First-principles data

Q: What does hybrid DFT (HSE06) give for Sr on Hf's site next to Ta on Hf's site in HfO2 [Pca21] (charge -2, spin 1/2, about C1 symmetry, nucleus: O with 1 Ta at 2.05 Å and 2 Hf at 2.12 to 2.16 Å, 2.05 Å from the atom with the most spin) (remark: the electron may be partly the host's own)?
A: The ¹⁷O principal hyperfine coupling constant (smallest in magnitude) is -4.65 MHz, the ¹⁷O A-tensor eigenvalue of intermediate magnitude is 7.47 MHz, the principal component of A(¹⁷O) with the largest absolute value is 8.31 MHz and the core-polarization contribution to the ¹⁷O isotropic hyperfine coupling constant is 1.41 MHz.